DFT results

trigonal TiPt₃Si₆ (112̄0) (P3m1), 7.6-Å-thick slab by DFT-r2SCAN => density of states within about 0.2 eV of the Fermi energy 0.414 states/eV per atom
orthorhombic MgCd₂Hg₂S₅ (1 0 0) (Imm2), 6.2-Å-thick slab by DFT-r2SCAN => average nearest-neighbor distance 2.472 Å, height difference between the highest and lowest nuclei in the film 4.547 Å, smallest interatomic separation 2.376 Å
Sr2SnF8 (C2/m), Nb substituting for Sn, 1 in 4 by DFT-r2SCAN => substitutional energy -2.59 eV
hexagonal Sc₆MnAs₂ (101̄0) (P6̄2m), 6.2-Å-thick slab by DFT-PBEsol => surface energy per unit area 1.23 J/m2
monoclinic Pb₄CdS₂Se₃ (Cm) by DFT-HSE06 => computed E_gap 0.87 eV
monoclinic Sn₃Ge₄ (Cm), neutral missing Ge atom (site 4 of 8), 42 atoms/cell by DFT-HSE06 => computed electronic gap between occupied and empty levels 0.000 eV
CaCuBi, (110) film, about 9 Å thick by MS0 => WF 3.18 eV
tetragonal Ca₂LaCu (1 1 0) (P4mm), 7.6-Å-thick slab by vdW-DF3-opt1 (remark: doubtful: it includes the strain energy of another functional's geometry) => surface energy per unit area 0.70 J/m2
Ru3Co2Cu (Amm2), (010) surface, 3.9 Å film by DFT-r2SCAN (remark: doubtful) => net magnetization 0.92 μB per atom
hexagonal ScRh₃B₄ (P6₃/m), Mg-on-Sc substitution, 1 out of 4 by DFT-HSE06 => density of states within about 0.4 eV of the Fermi energy 0.154 states/eV per atom
tetragonal AgCd₂GaTe₄ (I4̄2m), Al-on-Ga substitution, 1 out of 4 by r²SCAN+D3(BJ) => substitutional energy -0.41 eV
V2AgO6 (P-1) by DFT-HSE06 => computed electronic gap between occupied and empty levels 1.852 eV, maximum atom-resolved spin moment 0.551 Bohr magnetons
tetragonal U₂Co₂Sn (1 0 0) (P4/mbm), 7.2-Å-thick slab by PBEsol+SOC => net magnetization 0.48 μB per atom
trigonal Zr₃CuAl₃Si₂ (P31m), neutral Si antisite on the Al site, 54-atom supercell, referenced to the pure elements by WC (remark: doubtful: it includes the strain energy of another functional's geometry) => formation energy 0.44 eV
Sb6S2Se2Te5 (C2/m), As substituting for Se, 16.7% As by HSE06+D3(BJ) => computed maximum gap around the Fermi energy 0.318 eV, computed electronic gap between occupied and empty levels 0.000 eV
BaPdSn (P213), (001) surface, 7.1 Å film by DFT-PBEsol => WF 3.27 eV
trigonal K₃Ta₂BiO₉ (P3̄m1), Hf-on-Ta substitution, 1 out of 4 by mBEEF (remark: doubtful: the moment doesn't fit the electron count, so bands are partly filled on this k-mesh) => computed maximum gap around the Fermi energy 1.726 eV, computed electronic gap between occupied and empty levels 0.000 eV
AuSn (Pnma), (110) surface, 9.9 Å film by DFT-PBEsol => surface energy per unit area 0.64 J/m2
TiPtSi (P63mc) by DFT (LDA) => density of states within about 0.4 eV of the Fermi energy 0.456 states/eV per atom
orthorhombic HfCoSi (Pnma) by DFT-HSE06 (remark: doubtful: it includes the strain energy of another functional's geometry) => formation energy -0.71 eV atom⁻¹
cubic Ca₃Ir₄Ge₄ (I4̄3m), neutral Ge antisite on the Ir site, 33-atom supercell, referenced to the pure elements by DFT-HSE06 (remark: doubtful: it includes the strain energy of another functional's geometry) => formation energy 1.39 eV
tetragonal MnAgIn₂Se₄ (I4̄2m) by DFT-PBEsol => net magnetization 0.53 μB per atom
hexagonal Nb₃NiS₆ (P6₃22), Ga-on-Ni substitution, 1 out of 4 by PBEsol+DMFT => max. long-lived d moment (PM state) 0.660 Bohr magnetons, maximum equal-time d-shell moment 1.679 Bohr magnetons
2H-ZnS, B-on-Zn substitution, 1 out of 18 by DFT (LDA) (remark: doubtful) => net magnetic moment of the simulation cell (spin only) 0.234 Bohr magnetons, maximum atom-resolved spin moment 0.044 Bohr magnetons